hydroxylated α-cristobalite SiO2(101) with 4.9 single silanols per nm², reaction In-O-H* + HfCl4 → In-O-HfCl3* + HCl (next cycle's ligand exchange; following O-H* + InMe3 → O-InMe2* + CH4 and then O-InMe2* + H2O → O-InMe(OH)* + CH4 and then O-InMe(OH)* + H2O → O-In(OH)2* + CH4; the grafted In is bonded to one O and one OH of the surface), 1.63 nm² cell; r2SCAN+rVV10 (remark: this method missed its lab check on barriers); surface reaction barrier from the adsorbed reactant, E_act 1.30 eV; transition-state energy relative to the separated reactants -0.83 eV; reverse activation barrier measured from the adsorbed final state 0.01 eV; effective energy barrier including the desorption step (largest climb from any state to any later state) 1.63 eV
Si(100)-(2×1):H with one H on each dimer atom, etch step (*O)(*Si)(*SiH)SiF + HF(g) + H2O(g) → (*O)(*Si)SiF2 + *SiH2 + H2O(g) (HF breaking the Si-Si dimer bond, with H2O as the proton's relay; O inserted in one of its back bonds), 1.18 nm² cell; ωB97M-V//r2SCAN+rVV10 (remark: r2SCAN+rVV10 missed its lab check on barriers); forward activation barrier starting from the adsorbed reactant 1.22 eV; transition-state energy relative to the separated reactants 0.34 eV; reverse reaction barrier with the products still adsorbed 2.58 eV
Si0.5Ge0.5(100)(2×1) with one Cl per dimer atom, etch step (*Si)SiCl3 + HCl(g) → *SiH + SiCl4(g) (HCl breaking the last Si-Si back bond; once the site has reacted with 2 Cl2), 1.22 nm² cell; RPBE//r2SCAN+rVV10 (remark: r2SCAN+rVV10 missed its lab check on barriers; a barrierless path may exist; a higher saddle may lie on the way; includes the strain of a crowded layer; one random arrangement of the alloy; other bonds change too; the saddle covers only a later part of the step); activation barrier from the start of the path 1.64 eV; transition-state energy relative to the separated reactants -0.64 eV